zinc-blende CdS, Ru on the Cd site (Ru_Cd) by DD-RSH-CAM => r_min(Ru–S), charge state q = +2 2.23 Å, magnitude of the Ru displacement from its lattice site for defect charge +2 0.03 Å, r_min(Ru–S), charge state q = +1 2.29 Å, magnitude of the Ru displacement from its lattice site for defect charge +1 0.10 Å, r_min(Ru–S), charge state q = 0 2.49 Å, magnitude of the Ru displacement from its lattice site for defect charge 0 0.02 Å